Compound	System	Functional	Remark	Core-level O 1s binding-energy shift (relative to O bonded to H and C in gaseous Hacac, after adding the adsorbate-free surface's work function) [eV]	Initial-state part of the O 1s shift (relative to O bonded to H and C in gaseous Hacac, after adding the adsorbate-free surface's work function) [eV]	Final-state (screening) part of the O 1s shift (relative to O bonded to H and C in gaseous Hacac, after adding the adsorbate-free surface's work function) [eV]
clean (010) face of orthorhombic NiSi (Pnma, shortest axis b)	O atom (bonded to H and C, and to Si of the surface; donating an H bond to O) of intact adsorbed acetylacetone (enol), coverage 0.89 × 10¹⁴ cm⁻²	r²SCAN ΔSCF on r²SCAN+rVV10 geometries	not checked against measurements; the thin slab distorts; the surface is metastable, as it has a lower form	-0.60	2.11	-2.71